Calculated properties

Compound  Symmetry  System  Theory  Remark  Result  lab value
tetragonal Zr3TiZn4(201)  P4/mmm  -  r²SCAN  -  γ_surf 2.06 J/m^2  -
Ti2PdAl3  P63/mmc  -  r²SCAN  -  shear modulus 88 GPa; Young modulus 217 GPa  -
tetragonal Hf2NbTe2  I4/mmm  -  r2SCAN+rVV10  -  mean atomic volume 24.0 Å^3/atom  -
monoclinic In3AsTe3  Cm  -  r2SCAN+rVV10  -  mass density 5.68 g/cm³; energy above the convex hull of competing phases 9 meV per atom; cohesive energy per atom 3.04 eV per atom  -
orthorhombic MgZr2O5  Cmcm  -  G0W0 from r2SCAN, before the exciton  -  calculated G₀W₀ quasiparticle gap (excitonic effects neglected) 6.88 eV  -
monoclinic Sc2WC2  C2/c  -  r²SCAN  -  calculated VBM–CBM gap 0.00 eV  -
rhombohedral Al2Hf5N3  R-3m  compare: mixture  LDA against the same mixture relaxed again  -  energy above the competing phase assemblage in the local-density approximation 10 meV per atom  -
double perovskite strontium aluminum tantalate  Fm-3m  -  HSE  -  calculated minimum direct band gap 5.23 eV; calculated Eg^SOC 5.13 eV  -
tetragonal Ga2GeSe  I-42d  -  r2SCAN+rVV10  -  mass density 5.15 g/cm³; energy above the convex hull of competing phases -2 meV per atom; cohesive energy per atom 3.54 eV per atom  -
cubic HfZn  Pm-3m  -  r²SCAN  -  mean atomic volume 17.6 Å^3/atom  -
Ca2Mg2Ga15  R-3m  (01-15) surface  r²SCAN  -  γ_surf 0.50 J/m^2  -
rhombohedral magnesium zirconate  R-3  -  HSE  -  mean atomic volume 11.6 Å^3/atom  -
hcp cobalt  P6_3/mmc  single magnesium impurity atom  r²SCAN  -  Co-site substitutional solution enthalpy of Mg 1.25 eV; solution energy of Mg on the Co site at saturation 1.25 eV; Mg_Co defect relaxation volume ΔV_rel 3.2 Å3  -
monoclinic Ca2Ge3O8  C2/m  -  r²SCAN  -  shallow-donor binding energy in the hydrogenic effective-mass approximation 71.2 meV; hydrogenic donor radius 10.0 angstrom; static dielectric constant for point-charge screening 10.1  -
CdZn(CO3)2  R-3  -  HSE  -  calculated minimum direct band gap 6.12 eV; calculated Eg^SOC 5.30 eV  -
orthorhombic Ba2InBi3(210)  Pnma  -  r²SCAN  -  workfunction 3.45 eV  -
beta-silicon nitride  -  tantalum substituting for silicon (Ta(Si))  the study of a defect (r2SCAN, against HSE06's band edges)  -  defect formation energy at mid-gap under the most favorable growth conditions 2.69 eV  -
melilite-type Y2Be2SiO7  -  -  LDA  -  mass density 4.59 g/cm³; energy above the convex hull of competing phases -22 meV per atom  density = 4280 kg/m³
monoclinic Pr4Sb3Se(10-1)  P2/c  -  r²SCAN  -  γ_surf 0.54 J/m^2  -
trigonal CoCu3Ga6  P3m1  -  r²SCAN  -  mass density 7.74 g/cm³; energy above the convex hull of competing phases 18 meV per atom; cohesive energy per atom 3.47 eV per atom; N(EF) 0.23 per eV per atom  -
Ir2ZnAl  P4/mmm  (102) surface  r²SCAN  -  workfunction 4.99 eV  -
CaBi  P63/mmc  -  r²SCAN  -  magnetization M 0.00 Bohr magnetons per atom  -
monoclinic ScAl3N4  Cm  boron interstitial (B(i))  r²SCAN  -  relaxation volume of one B interstitial 12.7 Å3; B-induced change in net cell magnetic moment (one atom added) 1 Bohr magnetons  -
hexagonal DyAl3C3(20-21)  P6_3/mmc  -  r²SCAN  may be polar  γ_surf 1.96 J/m^2  -
Cd5SeS4  Cmc21  -  DD-RSH-CAM with spin-orbit coupling  -  calculated excess of the smallest direct bandgap over the fundamental bandgap at the DD-RSH-CAM level 0.00 eV  -
triclinic CrTi2O6  P-1  -  r2SCAN+U  -  mean atomic volume 10.7 Å^3/atom  -
monoclinic Er2Pd5Au5(001)  C2/m  -  RPBE  -  γ_surf 0.95 J/m^2  -
triclinic Hf12Sn3TaO32  P1  -  r2SCAN0  the magnetic order is undecided  maximum atomic magnetic moment μ_max 0.37 Bohr magnetons; magnetisation μ0M 0.02 T  -
LaCu2  P6/mmm  (10-11) surface  the study of adsorption in HSE06+D4 (starting from r2SCAN's structures)  -  HSE06-D4 Ead of H -0.81 eV  -
Sr5BeNb36O96  Pm  -  r²SCAN  -  magnetization M 0.00 Bohr magnetons per atom  -
orthorhombic indium oxyfluoride  Pmn2_1  -  HSE  -  calculated minimum direct band gap 2.95 eV; mass density 6.05 g/cm³; energy above the convex hull of competing phases 57 meV per atom  InOF (Fddd): density = 6.6 g/cm³
Mg4CdTe5  I-4  -  r²SCAN  -  K0 38 GPa  -